When the zirconium vanadium carbide ZrV₂C₂ [R3̄m, No. 166] is calculated with BEEF-vdW, the density of electronic states g(E) within roughly 0.2 eV on either side of the Fermi level is 0.456 states/eV per atom. We ran r²SCAN+D3(BJ) on 6R-S₂Ta [R3m, No. 160] (uniaxial [11̄00] strain of -1.6%) and found that its lattice parameter a is 3.306 Å, its c is 35.79 Å, its crystal density is 7.137 g/cm^3, its mean nearest-neighbor separation is 2.452 Å, its shortest Ta nearest-neighbour distance is 2.450 Å and its longest Ta bond length in the first coordination shell is 2.472 Å. As measured, unstrained S2Ta (6R, R3m) has a = 3.335, c = 35.85 Å. As measured, unstrained S2Ta (hexagonal) has a density of 6.86 g/cm³ (298 K).